DFT results

- amorphous SiO2 with an OH coverage of 4.1 nm⁻², etch step (*O)3Si(OH) + HF(g) → (*O)2SiF(OH) + *OH (HF breaking the Si-O back bond), at one SiO₄ unit with initial-state Si–O distances of 1.60, 1.63, 1.64 and 1.64 Å, lateral cell area 1.45 nm²: rev-vdW-DF2//r2SCAN+rVV10 (remark: not checked against measurements; one patch of a glass that a learned potential made; one site of one small amorphous model; the surface is metastable, as it has a lower form) E_ads before reaction (negative = bound) -0.56 eV, reaction energy from the separated reactants to the product -1.08 eV, reaction energy relative to the separated reactants, at the most favorable site found -1.55 eV
- clean Si(001)-2×1 at an in-plane strain of +3.0%, reaction AsH3(g) → AsH2* + H* (dissociative adsorption) at the two atoms of one dimer (bare Si and bare Si), in-plane supercell area 2.51 nm²: rev-vdW-DF2//r2SCAN+rVV10 (remark: not checked against measurements) E_ads before reaction (negative = bound) -0.85 eV, reaction energy relative to the separated reactants -2.35 eV